DFT results

Formula; Symmetry; Functional; Remark; Magnetic moment [μB/atom]
Br2 Nb1 O1; P2, monoclinic; r2SCAN+D4; -; 0.00
PbI2; Pmma; r2SCAN+rVV10; -; 0.00
Cl2 O5 Sc2 Sr3; I4/mmm, tetragonal; r2SCAN+rVV10; -; 0.00
Na2TiS3 (sodium titanium sulfide); Imm2, orthorhombic; r2SCAN+rVV10; -; 0.00
Ba3 Hf2 O9 Sb1; P3m1, trigonal; DFT-r2SCAN; -; 0.00
Ta-Tc-Os compound Ta2TcOs; Fm-3m, cubic; DFT-r2SCAN; -; 0.00
SbBO4; I-4; DFT-HSE06; -; 0.00
cubic Laves phase Au2Bi; -; DFT-r2SCAN; -; 0.00
KMo3Te9 (potassium molybdenum telluride); Cm, monoclinic; r2SCAN+rVV10; -; 0.00
Pd2ZrGa; Fm-3m; DFT-r2SCAN; -; 0.00
LiAuS (lithium gold sulfide); Cmcm, orthorhombic; vdW-DF-cx; -; 0.00
CuBr (copper bromide); Fm-3m, cubic; r2SCAN+rVV10; -; 0.00
Rb2GaF7; P4/mmm; DFT-HSE06; -; 0.00
Ba2CeTiO6 (barium cerium titanium oxide); C2/m, monoclinic; DFT-r2SCAN; -; 0.00
perovskite KZnF3; Pm-3m, cubic; r2SCAN+rVV10; -; 0.00
CsIr2P2 (cesium iridium phosphide); I4/mmm, tetragonal; DFT-r2SCAN; -; 0.00
Be1 Cs1 O4 P1; Pnma, orthorhombic; r2SCAN+rVV10; -; 0.00
Cd2AsCl2; C2/m; r2SCAN+rVV10; -; 0.00
LiBiSe2; R-3m; DFT-PBEsol; -; 0.00
pyrite-type RhS2; -; DFT-r2SCAN; the magnetic order is undecided; 0.00
As1 K3 S3 Se1; R3c, rhombohedral; DFT-r2SCAN; -; 0.00
TeOF2; Cmcm; DFT-r2SCAN; -; 0.00
YRhGeH2; P63/mmc; DFT-r2SCAN; -; 0.00
RbNaPbO3 (rubidium sodium lead oxide); C2/c, monoclinic; r2SCAN+rVV10; -; 0.00
CsSnI3 (cesium tin iodide); Pmmm, orthorhombic; DFT-r2SCAN; -; 0.00
Ti2AlO (titanium aluminum oxide); P63/mmc, hexagonal; DFT-r2SCAN; -; 0.00
KAg3TiSe4 (potassium silver titanium selenide); P-43m, cubic; r2SCAN+rVV10; -; 0.00
Rb2CdIn4As (rubidium cadmium indium arsenide); P4/nmm, tetragonal; DFT-PBEsol; -; 0.00
Hf5H3; R-3m; DFT-PBEsol; -; 0.00
Pd2Ga3; P-3m1; DFT-r2SCAN; -; 0.00
Na4Ti5O12; P-3; DFT-r2SCAN; -; 0.00
Sr-In-Bi compound SrIn6Bi; P4/mmm, tetragonal; DFT-r2SCAN; -; 0.00